Computed values

* substitutional Sc at a top-layer Ni site of the Ni-terminated δ-Ni2Si(100) surface, indices refer to a cell with b < a < c: rev-vdW-DF2 h_Sc above the clean-surface top atomic plane 0.53 Å, Sc displacement from the ideal lattice site 0.55 Å, shortest Sc–Si distance 2.65 Å, shortest Sc–Ni distance 2.70 Å, Sc Bader charge 1.36 e, largest shift in a host atom's position 0.33 Å
* bare β-Si3N4(0001), reaction Ti(NMe2)3* → Ti(NMe2)2* + NMe2* (further dissociation; following Ti(NMe2)4 → Ti(NMe2)3* + NMe2*; the grafted Ti is bonded to three N of the surface), 1.50 nm² cell: HSE06-D3(BJ)//r²SCAN+rVV10 (remark: not checked against measurements; the initial surface has a lower form) total-energy change on reaction -1.19 eV
* clean Cu2O(111), C atom (in C4H10Ga; bonded to 3 H and C; one of 2 alike) of reacted GaEt3 (split into C4H10Ga (on O) and C2H5CuO (with CuO from the slab, with no bond to the surface)), adsorbed at a surface density of 0.81 × 10¹⁴ per cm²: HSE06 ΔSCF on r²SCAN+rVV10 geometries (remark: its lab check passed, but had no case like this; another termination may be more stable; the surface is metastable, as it has a lower form; includes a rearrangement of the slab; other products may be lower) C 1s core ionization energy (relative to the vacuum level of the surface with no adsorbate, calibrated using one experimental peak) 289.60 eV
* Q³ α-cristobalite SiO2(101) surface (4.9 SiOH nm⁻²), band of the antisymmetric deformation of CH3 bonded to Ga (4 modes per cell) at the reacting site after the step Hf-O-H* + GaMe3 → Hf-O-GaMe2* + CH4 (earlier: HfCl4 binds at O-H and loses Cl as HCl, then H2O replaces the grafted group's Cl with OH, releasing HCl (three times)), cell area 1.6 nm²: PBEsol (remark: not checked against measurements; the product may have lower forms; rough, from few k-points) infrared band strength per cell, summed over the two in-plane axes 5.1 km/mol
* SiO2/Si0.75Ge0.25(110) stack with the Si0.75Ge0.25 coherently strained to silicon, Si atom (bonded to 1 H at 1.51 Å, 1 O at 1.72 Å and 3 Si at 2.36 to 2.45 Å; bonded to the added H; 0.4 Å into the Si0.75Ge0.25 from the interface) at interstitial H (charge -1; 0.1 Å into the Si0.75Ge0.25 from the interface) in a stack: r²SCAN ΔSCF on HSE06 geometries (remark: atoms' shifts narrowly missed their lab check; one small model of the interface; the frozen core made Si's shifts 12% too large in test molecules) Si 2p binding energy shift with respect to the same atom without the defect -0.88 eV
* A-type La2O3, Al(La)-O(i) pair, charge +1, spin 1/2, about C1 symmetry, nucleus: O with 1 Al at 1.83 Å and 3 La at 2.49 to 2.58 Å, 2.4 Å from the atom with the most spin: HSE06 p contribution to the site's PAW-sphere spin magnetisation 0.095 electrons
* Si dangling bond (backed by three N) with the Si replaced by Al, near the interface of Si3N4 on the polar faces of Al0.25Ga0.75N, 1.0 Å from the N-face Al0.25Ga0.75N (000-1) interface (interface 2) into the amorphous Si3N4: HISS (remark: one site in one model; a hybrid's energy for a metal is a doubtful reference; not checked against measurements) passivation reaction energy (negative if exothermic) exchanging atoms with fcc Al and Si (Fermi level at mid-gap of Al0.25Ga0.75N) -0.73 eV
* Al(acac)(CH3)2 → Al(acac)(CH3) + CH3, all adsorbed on Ru(10-11), acac: acetylacetonate: harmonic transition-state theory on r²SCAN+rVV10//rev-vdW-DF2 (remark: the same calculation in rev-vdW-DF2 missed its lab check on barriers) log10 kf(200 °C) in s⁻¹ 11.8, log10 kf(300 °C) in s⁻¹ 12.0, log10 kf(400 °C) in s⁻¹ 12.1, log10 of the backward rate constant in site⁻¹ s⁻¹ at 300 °C and unit coverages 5.9, log10 of the reactive sticking coefficient at 300 °C 0.0
* amorphous InGaO_x (In/Ga = 1/5), O atom (bonded to 1 In and 2 Ga; 3.74 Å from the defect) at an O vacancy holding two H (charge 0; as two H on metals; the missing O was bonded to 1 In and 2 Ga; nearest metals Ga at 1.6 Å, Ga at 2.1 Å, In at 2.4 Å, Ga at 3.2 Å and Ga at 3.6 Å): r2SCAN (remark: such values missed their lab check; a learned potential made the glass) electric quadrupole coupling constant C_Q of the O-17 nucleus 5.74 MHz, quadrupolar asymmetry parameter ηQ 0.20
* hydroxylated monoclinic HfO2(-111) with 2.3 terminal OH, 2.3 bridging OH and 2.3 H2O per nm², reaction O-H* + Ta(NMe2)5 → O-Ta(NMe2)4* + HNMe2 (first ligand exchange), 1.31 nm² surface cell: RPBE//r²SCAN+rVV10 (remark: r2SCAN+rVV10 missed its lab check on barriers) barrier height referenced to the adsorbed state 1.18 eV, ΔETS with reactants at infinite separation as reference 2.07 eV, Eb,rev referenced to the adsorbed products 0.71 eV
* WSi2 [I4/mmm], solute Sb atoms, element-rich limits at μi = μi(pure element) or where a vacancy formation energy reaches zero, other compounds neglected: optB86b-vdW on r²SCAN geometries (remark: the same calculation in r2SCAN missed its lab check; may not be converged with the cell's size; this route is in doubt) activation energy for Si-vacancy-mediated diffusion at equilibrium under W-rich conditions, referenced to the most stable site 1.45 eV, equilibrium activation energy for diffusion by the Si vacancy mechanism, relative to its most stable site (Si-rich limit) 1.91 eV
* Si(100)-(2×1):H (one H per dimer atom), reaction Si-H* + Si(OEt)4 → Si-OEt* + SiH(OEt)3 (ligand's swap with surface hydrogen), 1.18 nm² supercell: r²SCAN+rVV10 μz(TS) − μz(initial surface) per cell with z pointing out of the surface 0.28 e Å, Hirshfeld charge on the reacting H atom in the transition state -0.12 e, Hirshfeld charge on the reacting O atom in the transition state -0.13 e, Δμ⊥ per cell after the step vs. the surface before it (positive outward, any gas product removed) 0.17 e Å
* TaN [P-62m], vacancy-mediated migration of Na, substitutional on the Ta site, paired with V_Ta: r2SCAN (remark: this method missed its lab check; may not be converged with the cell's size) activation energy of diffusion at a fixed vacancy concentration 4.55 eV
* NiAl [Pm-3m], under a constant hydrostatic pressure of 4 GPa, in shear on (110) along [001], other stresses relaxed, stress and strain counted from the hydrostatic state: RPBE (remark: past the first instability in r2SCAN) true stress in shear at 21% strain 16.1 GPa, true stress in shear at 24.5% strain 16.3 GPa, true stress in shear at 28% strain 15.9 GPa
* Al3Sc [Pm-3m], germanium atoms randomly occupying aluminum lattice sites, c = 2.9/100 per lattice site, or 4% relative to Al sites only, static ions, directional average: r²SCAN + Kubo-Greenwood on PBEsol geometries (remark: over 15% unsure, as the sampled cells differ; the extrapolation to zero broadening is over 20% unsure) residual electrical resistivity 4.8 micro-ohm cm, specific residual resistivity of the defects ρ0/c 1.7 μΩ cm per % of sites
* AuAl2 [Fm-3m], free-standing 1.73 nm thick (111) film, 15 atomic layers, both faces Al-terminated and cut 0.87 Å above the next Au layer, 300 K, current along [1-21]: r2SCAN (remark: not checked against measurements) ballistic Landauer conductance per unit width at μ − EF = -0.2 eV 13.9 G₀/nm, ballistic Landauer conductance per unit width at μ − EF = -0.1 eV 14.4 G₀/nm, ballistic Landauer conductance per unit width at μ − EF = +0.1 eV 14.0 G₀/nm, ballistic Landauer conductance per unit width at μ − EF = +0.2 eV 13.0 G₀/nm
* AlI3/CoAl(110) adsorption system (Al/Co-terminated, 3.3 PF3/nm² preadsorbed), surface cell area 0.91 nm²: RPBE//rev-vdW-DF2 (remark: the same calculation in rev-vdW-DF2 missed its lab check on clean surfaces; an adsorbed state may be short-lived; an adsorbate has partly split; it may split as it lands; a ligand has nearly left the adsorbed molecule) change in adsorption energy relative to the clean surface (positive = weaker binding) 2.11 eV
* loss of one H atom from adsorbed CH3CH2I to the Rh(111) surface, leaving CH2CH2I* and H*, at a fluorine precoverage of 9.9 atoms per nm², surface cell area 1.01 nm²: RPBE//rev-vdW-DF2 (remark: not checked against measurements) reaction energy relative to isolated adsorbed species, without coadsorbate interactions 0.99 eV
* H_i in the interfacial region of Si2N2O on Si(001), 4.5 Å into the amorphous Si2N2O from interface 2, bonded to 1 N at charge +1, bonded to 1 N at charge -1, Fermi level at the VBM of Si, against H2 molecules: r2SCAN (remark: one site in one model; its rebonding leaves an atom further out short of a bond; the H stays a proton, with its electrons on the stack's own atoms; its depth differs with its charge; not checked against measurements) formation energy for a defect charge of -1 1.68 eV
* interstitial H in amorphous In-Ga-Mg oxide (In:Ga:Mg = 1:1:1), 154-atom sample no. 6: HSE06 (relaxed in HSE06) (remark: a learned potential made the glass; not checked against measurements; the RPA puts such levels lower in energy) E_CBM − ε(+1/-1) for the lowest-energy site at each q (hydride only at q = -1) -0.43 eV, defect level +1/-1 below EC (positive = below the CBM), with each charge state at its minimum-energy site 0.10 eV
* gas-phase ion-pair formation e⁻ + SbH(iPr)2 → Sb(iPr)2⁺ + H⁻ + e⁻: r²SCAN-D4//ωB97X-D3(BJ) (remark: not checked against measurements) thermochemical reaction threshold ΔE(0 K) 9.17 eV
* Ti(0001) with 7.6 F/nm² on the terrace, etch step *TiF2 + *F → TiF3(g) (the Ti is an adatom, and takes F from the terrace), 1.19 nm² surface cell: RPBE//r²SCAN+rVV10 (remark: not checked against measurements; a higher saddle may lie on the way; its electronic state is in doubt; r2SCAN+rVV10's magnetism here may be an artefact; the open-shell product is less sure) overall energy barrier, desorption included (largest energy rise from any state to any later state) 2.55 eV
* a single Sn adatom at an A step (with a square microfacet) of Pt(111): PBEsol distance to the nearest Pt atom at the step's foot 2.71 Å, Bader charge at the step's foot 0.82 e, magnitude of the Hirshfeld spin moment at the step's foot 0.00 Bohr magnetons
* amorphous Ga-Zn oxide (Ga:Zn = 1:2), O atom (of a hydroxyl; neighbours Zn at 1.93 Å (which has 4 O), Zn at 2.01 Å (4 O); H at 0.970 Å; 0.97 Å from the defect) at interstitial H (charge +1; as a hydroxyl; nearest metals Zn at 2.5 Å, Zn at 2.7 Å, Zn at 2.8 Å, Ga at 2.8 Å and Ga at 3.1 Å): LAK with a full core hole on r²SCAN geometries (remark: such values missed their lab check; a learned potential made the glass; includes a lasting rearrangement of the glass) change in oxygen K-edge X-ray absorption onset energy from that of the same atom without the defect 1.42 eV, defect-induced shift of the same atom's O K-edge absorption centroid 0.85 eV
* reaction Co(iPr-dad)2* → Co(CH3CH(CH3)NCHCNCH(CH3)CH3)(iPr-dad)* + H* on Co/Si-terminated CoSi(100) precovered with 1.9 N(CH3)2 per nm², 1.56 nm² cell, iPr-dad: 1,4-diisopropyl-1,4-diazabutadiene: harmonic transition-state theory on optB88-vdW//rev-vdW-DF2 (remark: the same calculation in rev-vdW-DF2 missed its lab check on clean surfaces' barriers; may be too fast, as any rise to the separated fragments isn't counted) log10 kf(200 °C) in s⁻¹ 11.5, log10 kf(300 °C) in s⁻¹ 12.3, log10 kf(400 °C) in s⁻¹ 12.8
* bulk diffusion of S in Cu: rev-vdW-DF2 (remark: the same calculation in r2SCAN missed its lab check) Em of the S–vacancy complex on Cu sites 0.69 eV
* diffusion of the pair of substitutional S and a vacancy on Ni sites along the (101) twin boundary in MnP-type NiSi: RPBE (remark: not checked against measurements) defect formation energy at the boundary minus that of the same defect in bulk NiSi -1.48 eV
* amorphous InZnO_x (In/Zn = 1/2), O atom (neighbours Zn at 1.95 Å (which has 4 O), Zn at 2.03 Å (4 O), Zn at 2.06 Å (4 O), In at 2.18 Å (6 O)), melt-quench model no. 6, without defects, 1 eV smearing, energy calibration from the experimental ZnO peak position: r²SCAN with half a core hole (remark: such values missed their lab check; a learned potential made the glass) O K-edge absorption threshold (taken at a cross-section of 0.25 Mb) 531.87 eV, O K-edge XAS centroid (528–548 eV) 538.44 eV, O K-edge XANES peak energy (peak 1 of 2) 534.9 eV, O K-edge absorption peak energy (2nd of 2 peaks) 537.1 eV
* α-GaN, Mn(Ga)-V(Ga) pair, charge -2, spin 3/2, about Cs symmetry, nucleus: Ga with 4 N at 1.94 to 1.96 Å, 3.21 Å from the atom with the most spin, mean of 2 alike: r²SCAN on HSE06 geometries (remark: may be spin-contaminated; the isotropic part lacks core polarization; in a test radical the isotropic part was over 25% off the all-electron value) ⁶⁹Ga isotropic hyperfine coupling 7.90 MHz, ⁶⁹Ga anisotropic hyperfine parameter b (A∥ = a + 2b) 0.56 MHz
* a-InGaZnO (In:Ga:Zn = 5:1:3), Zn atom (neighbours O at 1.98, 2.02 and 2.04 Å; H at 1.70 Å; nearest metal Zn at 2.92 Å; 1.7 Å from the defect) at an O vacancy holding one H (charge +1; as H on metal; the missing O was bonded to 2 In and 2 Zn; nearest metals In at 1.9 Å, Zn at 2.0 Å, Zn at 2.4 Å, In at 2.6 Å and Ga at 3.5 Å): r2SCAN (remark: such values missed their lab check; a learned potential made the glass) ⁶⁷Zn NQCC (C_Q) -14.2 MHz, quadrupolar asymmetry parameter ηQ 0.49
* the gas-phase dissociative ionization e⁻ + Mg(SMe)2 → Mg(SMe) + SMe⁺ (rearranged) + 2 e⁻: B2GP-PLYP-D3(BJ)//ωB97X-D3(BJ) (remark: not checked against measurements) thermochemical reaction threshold ΔE(0 K) 11.04 eV
* reaction of TiF4 with HBr to form TiBrF3 and HF in the gas phase: r²SCAN-D4//ωB97X-D3(BJ) (remark: the same calculation in ωB97M-V missed its lab check on activation energies) activation enthalpy at 298 K relative to the separated reactants on the singlet surface 35.4 kJ/mol